Simulation summary

[DFT-r2SCAN] FeGa2Se2S2 in C2, #5: average Bader volume per Fe atom = 14.2 Å3, average Bader volume per Ga atom = 13.6 Å3, average Bader volume per Se atom = 31.1 Å3, average Bader volume per S atom = 28.1 Å3
[DFT-r2SCAN] La2IrGa12 in P4/nbm, #125: average Bader volume per La atom = 22.9 Å3, average Bader volume per Ir atom = 23.0 Å3, average Bader volume per Ga atom = 18.7 Å3
[DFT-r2SCAN] Au4InSb in Cm, #8: average Bader volume per Au atom = 22.7 Å3, average Bader volume per In atom = 18.4 Å3, average Bader volume per Sb atom = 23.5 Å3
[r2SCAN+rVV10] MgGa2Br8 in C2/c, #15: average Bader volume per Mg atom = 6.0 Å3, average Bader volume per Ga atom = 12.6 Å3, average Bader volume per Br atom = 37.5 Å3